ωB97X-D3(BJ) gives gaseous Zr(SiCl3)Cl3⁺ (doublet, rearranged, cation of: trichloro(trichlorosilyl)zirconium) a zirconium–silicon distance of 2.724 Å and a minimum Zr-Cl distance of 2.285 Å.